## CdCaO2 [R-3m]
LDA results
V/N: 12.7 A^3/atom

## SnGe [Pmma]
PET-MAD-S 1.6 (machine-learned potential) results
V/N: 29.1 A^3/atom